Y2GeAs in Cmcm, (001) surface, 7.9 Å film by mBEEF => work function Φ 3.37 eV
NbCo in P63/mmc, (10-10) surface, 12.9 Å film by BEEF-vdW => work function Φ 4.48 eV
(10-10)-oriented LaCuIn surface in P-62m, 19.3 Å slab by r2SCAN+SOC => work function Φ 2.79 eV
HfTi2Te6, substitutional Bi on the Ti site (Bi_Ti) in a sheet, 1 of 8 replaced by DFT-r2SCAN => work function Φ 5.10 eV
CoPd4Ni3 in P3m1, (11-20) surface, 3.9 Å film by DFT-PBEsol => work function Φ 4.74 eV
(101)-oriented Ca5Mg4Y surface in P4/mmm, 15.2 Å slab by r2SCAN+SOC => work function Φ 3.08 eV
Sr2CaMg3 in P4/mmm, (110) surface, 8.6 Å film by HSEsol => work function Φ 2.96 eV
(11-20)-oriented CaPtAs surface in P-6m2, 8.4 Å slab by DFT-HSE06 (remark: doubtful) => work function Φ 4.14 eV
V5RhPt4 in P4/mmm, (110) surface, 5.7 Å film by DFT-r2SCAN => work function Φ 4.75 eV
Mn2Ag2AlS6 in C2/m, (010) surface, 15.2 Å film by DFT-HSE06 => work function Φ 5.59 eV
Ta3Mo4, (001) film, ~11 Å thick ({100} of the parent cubic lattice) by DFT (LDA) => work function Φ 4.24 eV
(100)-oriented Sc2ZrIn surface in I4/mmm, 8.8 Å slab by DFT-PBEsol => work function Φ 3.53 eV
(11-20)-oriented Co2Pd2Ni3 surface in R3m, 5.1 Å slab by DFT-r2SCAN => work function Φ 4.48 eV
(11-20)-oriented ordered Hf0.5Ti1.5BiP surface in P3m1, 9.2 Å slab by r2SCAN+D3(BJ)+SOC => work function Φ 4.17 eV
(110)-oriented B2 zirconium cobalt surface in Pm-3m, 13.3 Å slab by DFT-r2SCAN (remark: not the ground state) => work function Φ 3.90 eV
(0001)-oriented Sc4Rh2Ga surface in R-3m, 7.3 Å slab by DFT-PBEsol => work function Φ 2.89 eV
(001)-oriented Hf2Sb surface in I4/mmm, 4.7 Å slab by DFT-HSE06 => work function Φ 3.55 eV
(11-20)-oriented Ti2NbAl3 surface in P-3m1, 9.0 Å slab by v2-sregTM => work function Φ 4.44 eV
(110)-oriented full-Heusler TiMn2Al surface, 8.3 Å slab by DFT-PBEsol (remark: doubtful) => work function Φ 4.66 eV
(001)-oriented Zr3Al2O surface in P4_132, 3.7 Å slab by DFT-HSE06 (remark: doubtful: this k-mesh is coarse for a metal) => work function Φ 3.33 eV
(10-10)-oriented Zr3NiCu2Al3 surface in P-62m, 11.2 Å slab by DFT-PBEsol => work function Φ 3.49 eV
(100)-oriented LaAu2ZnGa surface in I-4m2, 6.5 Å slab by DFT-HSE06 => work function Φ 3.86 eV
(110)-oriented B1 scandium monoselenide surface, 15.3 Å slab by DFT-PBEsol => work function Φ 3.25 eV
Pt2Cu in I4/mmm, (001) surface, 11.2 Å film by DFT-r2SCAN => work function Φ 5.73 eV
zirconium monotelluride in P4/nmm, sheet, 1 ML by DFT (LDA) => work function Φ 3.85 eV
(110)-oriented Ti3NbFe2 surface in P4/mmm, 6.2 Å slab by DFT-HSE06 => work function Φ 4.26 eV
(11-20)-oriented Ti4Ru surface in R-3m, 6.6 Å slab by vdW-DF-cx => work function Φ 4.41 eV
Ca2PdAu, (010) film, around 9 Å in thickness, indices relative to the ordered structure's axes, outermost Au exchanged for Cu by DFT-HSE06 => work function Φ 2.89 eV
Rh2NiAl in Fm-3m, (110) surface, 8.3 Å film by DFT-PBEsol => work function Φ 5.01 eV
GdCu2Ge2 in I4/mmm, (100) surface, 8.1 Å film by DFT-PBEsol => work function Φ 4.15 eV
(100)-oriented TiAl6 surface in C2/m, 14.2 Å slab by DFT-PBEsol => work function Φ 3.90 eV
(110)-oriented Ta5Mo4Pt surface in P4/mmm, 9.1 Å slab by DFT-r2SCAN => work function Φ 4.65 eV